First-principles data

With DD-PBE0 on HSE06 geometries, we obtain for the (Sn_{Hf}–N_{i}) defect complex in monoclinic HfO2 (charge +2, spin 1/2, about C1 symmetry, nucleus: O with 1 N at 1.34 Å and 2 Hf at 2.19 to 2.26 Å, 1.34 Å from the atom with the most spin) an isotropic ¹⁷O HFCC of -16.9 MHz, an anisotropic part b of the ¹⁷O hyperfine interaction (A∥ = a_iso + 2b) of -28.5 MHz, a C_Q(¹⁷O) of -11.3 MHz and a Voronoi spin population of the atom of 0.150 electrons.
With HSE06, we obtain for the (F_{O}–Mg_{Al}) defect complex in theta-Al2O3 (charge -1, spin 1/2, on the O site with 3 Al at a mean 1.83 Å and the Al site with 6 O at a mean 1.93 Å, about C1 symmetry, nucleus: O with 2 Al at 1.74 to 1.79 Å and 1 Mg at 1.99 Å, 3.46 Å from the atom with the most spin) (remark: this charge is never the stable one) an isotropic ¹⁷O HFCC of -76.8 MHz, an anisotropic part b of the ¹⁷O hyperfine interaction (A∥ = a_iso + 2b) of -5.58 MHz, a C_Q(¹⁷O) of -2.09 MHz, an asymmetry parameter η of 0.52, a Voronoi spin population of the atom of 0.054 electrons and a N_s↑ − N_s↓ in the atom's PAW sphere of 0.008 electrons.